Compound	System	Theory	Remark	Result
free-standing wz-ZnO(0001) (bulk space group P6_3mc, thickness of 7 cation layers)	2×2 slab, 2 OH⁻ on the positive face and 2 H⁺ on the negative face, 1 Ca on the Zn sublattice per 36 Å² cell, in the outermost cation layer next to the OH⁻-covered face	r2SCAN on r2SCAN+rVV10 geometries	not checked against measurements	solution energy (taking up rock-salt CaO and giving off wurtzite ZnO) -0.474 eV per Ca
freestanding HfO2 membrane with (-111) faces and 6 cation layers, derived from the monoclinic P21/c polymorph	Hf-site Ca doping in the second metal layer, 1 Ca and 1 vacant O site per 44 Å² of film, uncapped	LDA on r2SCAN+rVV10 geometries	not checked against measurements; includes a move of the O vacancy to the surface	solution energy (taking up rock-salt CaO and giving off monoclinic HfO2) 0.557 eV per Ca; change on doping in the vacuum-level step (face near the dopants minus far face) -0.69 eV